First-principles data

Q: What does rev-vdW-DF2//r2SCAN+rVV10 give for the etch step (*O)3SiF + HF(g) + H2O(g) → (*O)2SiF2 + *OH + H2O(g) (HF breaking the Si-O back bond, with H2O as the proton's relay) on a-SiO₂ with 4.1 OH/nm² (site with one Si atom initially bonded to one F (1.59 Å) and three O (1.60, 1.62, 1.63 Å), 1.45 nm² surface cell) (remark: not checked against measurements; a better way to the gas may need less; one patch of a glass that a learned potential made; one site of one small amorphous model; the reference surface relaxed to a lower form; the surface is metastable, as it has a lower form)?
A: The ΔE_des of the gaseous product is 0.58 eV.